Q: What does DFT-r2SCAN give for orthorhombic vanadium disilicide (space group #70)?
A: The CIE 1976 lightness is 76, the CIELAB red-green coordinate a* is 0.00, the CIELAB b* is 6 and the chroma (C*_ab) is 6.

Q: What does DFT-r2SCAN give for trigonal Eu2O2(CN2) (space group #164)?
A: The CIE 1976 lightness is 40, the CIELAB red-green coordinate a* is -3, the CIELAB b* is -4 and the chroma (C*_ab) is 4.

Q: What does DFT-r2SCAN give for TaNbFe2 (space group P4/mmm)?
A: The CIE 1976 lightness is 78, the CIELAB red-green coordinate a* is 1, the CIELAB b* is -1 and the chroma (C*_ab) is 1.

Task: estimate the DFT-r2SCAN result for tetragonal LaAu2 (space group #141).
Answer: CIE 1976 lightness 76, CIELAB red-green coordinate a* -2, CIELAB b* 6 and chroma (C*_ab) 7